Simulation summary

Compound, System, Functional, Remark, Quadrupole coupling C_Q of ⁷¹Ga [MHz], Field-gradient asymmetry η
amorphous InGaZnO4 of low density (4.75 g/cm³), "Ga atom (bonded to 4 O; 3.82 Å from the defect) at interstitial H (charge -1; as H on metal; nearest metals In at 1.8 Å, Ga at 2.8 Å, In at 3.1 Å, In at 3.1 Å and Zn at 3.2 Å)", r²SCAN, such values missed their lab check; a learned potential made the glass; usually not the lowest form at this charge, -11.2, 0.70